AlAs3GaIn (space group Pmm2), +1.5% uniaxial deformation along [001], cell otherwise fixed; PBE0; calculated band-gap energy: 1.87 eV